Within B2GP-PLYP-D3(BJ)//ωB97X-D3(BJ), gaseous ZnCl(NC4H8) (name: chloro(pyrrolidino)zinc) (remark: not checked against measurements) is found to have a vertical IE of 8.02 eV, an AIE of 7.60 eV, an electron affinity (adiabatic) of 0.56 eV and a vertical electron detachment energy of the anion of 1.79 eV.
gaseous RuBr4 (name: ruthenium tetrabromide) was studied in CCSD(T)//ωB97X-D3(BJ) (remark: not checked against measurements), where its vertical IE equals 8.97 eV and its AIE equals 9.01 eV.
gaseous Ru(CO)2(CNMe) (name: dicarbonyl(methyl isocyanide)ruthenium) was studied in CCSD(T)//ωB97X-D3(BJ) (remark: not checked against measurements), where its vertical IE equals 6.72 eV, its AIE equals 6.63 eV, its EA (vertical) equals 0.78 eV, its electron affinity (adiabatic) equals 1.22 eV and its vertical electron detachment energy of the anion equals 1.87 eV.
gaseous GeMe(NH2)3 (name: triamino(methyl)germane) was studied in r2SCAN-D4//ωB97X-D3(BJ) (remark: not checked against measurements), where its vertical IE equals 8.44 eV and its AIE equals 7.99 eV.
Within ωB97M-V//ωB97X-D3(BJ), gaseous WO2(OMe)2 (name: dimethoxodioxotungsten) (remark: not checked against measurements) is found to have a vertical IE of 10.70 eV, an AIE of 10.04 eV, an electron affinity (adiabatic) of 0.96 eV and a vertical electron detachment energy of the anion of 2.26 eV.
Within r2SCAN-D4//ωB97X-D3(BJ), gaseous SnCl2Br2 (name: dibromodichlorotin) (remark: not checked against measurements) is found to have a vertical IE of 10.54 eV, an AIE of 10.32 eV, an EA (vertical) of 1.55 eV, an electron affinity (adiabatic) of 2.72 eV and a vertical electron detachment energy of the anion of 3.59 eV.
gaseous Bi(OH)2 (name: dihydroxobismuth) was studied in PBE0-D3(BJ)//ωB97X-D3(BJ) (remark: not checked against measurements), where its vertical IE equals 7.90 eV, its AIE equals 7.52 eV, its EA (vertical) equals 1.01 eV, its electron affinity (adiabatic) equals 1.29 eV and its vertical electron detachment energy of the anion equals 1.44 eV.
Within PBE0-D3(BJ)//ωB97X-D3(BJ), gaseous Ga(NEtMe)2 (name: bis(ethylmethylamido)gallium) (remark: not checked against measurements) is found to have a vertical IE of 6.87 eV, an AIE of 5.81 eV, an EA (vertical) of 0.92 eV, an electron affinity (adiabatic) of 1.58 eV and a vertical electron detachment energy of the anion of 1.85 eV.
gaseous NbF3 (name: niobium trifluoride) was studied in B2GP-PLYP-D3(BJ)//ωB97X-D3(BJ) (remark: not checked against measurements; a ground state's spin is unsure), where its vertical IE equals 8.67 eV, its AIE equals 8.29 eV, its EA (vertical) equals 0.99 eV, its electron affinity (adiabatic) equals 1.06 eV and its vertical electron detachment energy of the anion equals 1.13 eV.
Within ωB97M-V//ωB97X-D3(BJ), gaseous RhCp(CO) (name: carbonyl(cyclopentadienyl)rhodium) (remark: not checked against measurements; a ground state's spin is unsure) is found to have a vertical IE of 6.98 eV, an AIE of 6.74 eV, an EA (vertical) of 1.06 eV and an electron affinity (adiabatic) of 1.44 eV.
gaseous GaMe3(NMe3) (name: trimethyl(trimethylamine)gallium) was studied in B2GP-PLYP-D3(BJ)//ωB97X-D3(BJ) (remark: not checked against measurements), where its vertical IE equals 8.65 eV and its AIE equals 7.58 eV.
Within r2SCAN-D4//ωB97X-D3(BJ), gaseous SbCl4 (name: antimony tetrachloride) (remark: not checked against measurements) is found to have a vertical IE of 9.41 eV, an AIE of 8.37 eV, an EA (vertical) of 3.42 eV, an electron affinity (adiabatic) of 4.33 eV and a vertical electron detachment energy of the anion of 4.77 eV.
gaseous SnH2F (name: fluorodihydridotin) was studied in ωB97M-V//ωB97X-D3(BJ) (remark: not checked against measurements), where its vertical IE equals 9.03 eV, its AIE equals 8.04 eV, its EA (vertical) equals 1.75 eV, its electron affinity (adiabatic) equals 2.35 eV and its vertical electron detachment energy of the anion equals 2.78 eV.
gaseous Mg(iPr)Cl (name: chloro(isopropyl)magnesium) was studied in PBE0-D3(BJ)//ωB97X-D3(BJ) (remark: not checked against measurements), where its vertical IE equals 8.59 eV, its AIE equals 7.87 eV, its electron affinity (adiabatic) equals 0.70 eV and its vertical electron detachment energy of the anion equals 1.24 eV.
gaseous c-Si6H12 (name: cyclohexasilane) was studied in B2GP-PLYP-D3(BJ)//ωB97X-D3(BJ), where its vertical IE equals 9.44 eV, its AIE equals 8.71 eV and its electron affinity (adiabatic) equals 0.06 eV.
Within ωB97M-V//ωB97X-D3(BJ), gaseous GeCl2(thf) (name: dichloro(tetrahydrofuran)germanium) (remark: not checked against measurements) is found to have a vertical IE of 9.18 eV, an AIE of 8.46 eV, an EA_ad (anion is a loosely bound fragment complex) of 0.95 eV and a vertical detachment energy of the anion (weakly bound fragments) of 1.89 eV.
Within PBE0-D3(BJ)//ωB97X-D3(BJ), gaseous As(CF3) (name: (trifluoromethyl)arsenic) (remark: not checked against measurements) is found to have a vertical IE of 10.02 eV, an adiabatic ionization energy (rearranged cation) of 8.63 eV, an EA (vertical) of 1.58 eV, an electron affinity (adiabatic) of 1.69 eV and a vertical electron detachment energy of the anion of 1.80 eV.
Within B2GP-PLYP-D3(BJ)//ωB97X-D3(BJ), gaseous GeCl3(OMe) (name: trichloro(methoxy)germane) (remark: not checked against measurements) is found to have a vertical IE of 11.25 eV, an AIE of 10.39 eV, an EA (vertical) of 0.10 eV, an electron affinity (adiabatic) of 1.54 eV and a vertical electron detachment energy of the anion of 3.25 eV.
gaseous MgCl(SMe) (name: chloro(methanethiolato)magnesium) was studied in B2GP-PLYP-D3(BJ)//ωB97X-D3(BJ) (remark: not checked against measurements), where its vertical IE equals 9.01 eV, its AIE equals 8.76 eV, its EA (vertical) equals 0.26 eV, its electron affinity (adiabatic) equals 0.97 eV and its vertical electron detachment energy of the anion equals 1.65 eV.
Within B2GP-PLYP-D3(BJ)//ωB97X-D3(BJ), gaseous MoCl(NCMe) (name: (acetonitrile)chloromolybdenum) (remark: not checked against measurements; a ground state's spin is unsure) is found to have a vertical IE of 7.06 eV, an AIE of 6.74 eV and an electron affinity (adiabatic) of 0.64 eV.
gaseous Al(OiPr)2 (name: diisopropoxoaluminium) was studied in PBE0-D3(BJ)//ωB97X-D3(BJ) (remark: not checked against measurements), where its vertical IE equals 7.87 eV, its adiabatic ionization energy (rearranged cation) equals 6.52 eV, its EA (vertical) equals 0.98 eV, its electron affinity (adiabatic) equals 1.47 eV and its vertical electron detachment energy of the anion equals 1.88 eV.
gaseous Ti(vinyl)Cl3 (name: trichloro(vinyl)titanium) was studied in PBE0-D3(BJ)//ωB97X-D3(BJ) (remark: not checked against measurements), where its vertical IE equals 10.39 eV, its adiabatic ionization energy (rearranged cation) equals 8.82 eV, its EA (vertical) equals 1.92 eV, its electron affinity (adiabatic) equals 2.38 eV and its vertical electron detachment energy of the anion equals 2.78 eV.
gaseous IrF3Cl (name: chlorotrifluoroiridium) was studied in PBE0-D3(BJ)//ωB97X-D3(BJ) (remark: not checked against measurements), where its vertical IE equals 11.69 eV, its EA (vertical) equals 3.99 eV, its electron affinity (adiabatic) equals 4.20 eV and its vertical electron detachment energy of the anion equals 4.47 eV.
gaseous BiH3 (name: bismuth trihydride) was studied in B2GP-PLYP-D3(BJ)//ωB97X-D3(BJ) (remark: not checked against measurements), where its vertical IE equals 9.81 eV and its adiabatic ionization energy (rearranged cation) equals 8.20 eV.
gaseous Mo(NtBu)2Cl (name: bis(tert-butylimido)chloromolybdenum) was studied in r2SCAN-D4//ωB97X-D3(BJ) (remark: not checked against measurements), where its vertical IE equals 7.64 eV, its AIE equals 7.16 eV, its EA (vertical) equals 1.25 eV, its electron affinity (adiabatic) equals 1.44 eV and its vertical electron detachment energy of the anion equals 1.44 eV.
gaseous PbI2 (name: lead diiodide) was studied in CCSD(T)//ωB97X-D3(BJ) (remark: not checked against measurements), where its vertical IE equals 8.86 eV, its adiabatic ionization energy (rearranged cation) equals 8.62 eV and its electron affinity (adiabatic) equals 1.98 eV.
gaseous Rh(CO)(PH3) (name: carbonyl(phosphine)rhodium) was studied in ωB97M-V//ωB97X-D3(BJ) (remark: not checked against measurements), where its vertical IE equals 7.25 eV.
gaseous SnOI (name: iodooxotin) was studied in PBE0-D3(BJ)//ωB97X-D3(BJ) (remark: not checked against measurements), where its vertical IE equals 9.37 eV, its adiabatic ionization energy (rearranged cation) equals 7.70 eV and its electron affinity (adiabatic) equals 3.18 eV.
Within PBE0-D3(BJ)//ωB97X-D3(BJ), gaseous Mo(NMe2)4 (name: tetrakis(dimethylamido)molybdenum) (remark: not checked against measurements) is found to have a vertical IE of 5.11 eV and an AIE of 5.09 eV.
gaseous Hnacnac (name: N,N'-dimethyl-2,4-pentanediimine (enamine)) was studied in B2GP-PLYP-D3(BJ)//ωB97X-D3(BJ), where its vertical IE equals 7.13 eV and its AIE equals 6.95 eV.
gaseous TaCl3(OH) (name: trichloro(hydroxo)tantalum) was studied in r2SCAN-D4//ωB97X-D3(BJ) (remark: not checked against measurements), where its vertical IE equals 7.35 eV, its AIE equals 6.61 eV, its EA (vertical) equals 0.78 eV, its electron affinity (adiabatic) equals 1.46 eV and its vertical electron detachment energy of the anion equals 2.33 eV.
Within PBE0-D3(BJ)//ωB97X-D3(BJ), gaseous borazine is found to have a vertical IE of 10.15 eV and an AIE of 9.83 eV.